Task: estimate the r2SCAN meta-GGA result for the recoil ejection of Hf from the surface of reconstructed clean m-HfO₂(001) surface, subsequently with S substituted for O at 0.9 nm⁻² (kick along the outward normal to the Hf atom, which has 5 Hf-O and 1 Hf-S bonds to the surface and lies 0.88 Å below the highest atom, 1.06 nm² cell at 0 K) (remark: not checked against measurements).
Answer: vertical dissociation energy for removing a neutral hafnium atom at fixed geometry 23.19 eV

Task: estimate the RPBE on r2SCAN geometries result for the recoil ejection of Si from the surface of Cl-covered Si(111) with one Cl adsorbed on each first-layer Si atom (kick along the outward normal to the Si atom, which has 4 Si-Si bonds to the surface and lies 2.83 Å below the highest atom, 1.15 nm² cell at 0 K) (remark: the same calculation in r2SCAN missed its lab check on differences between elements' cohesive energies).
Answer: vertical dissociation energy for removing a neutral silicon atom at fixed geometry 8.02 eV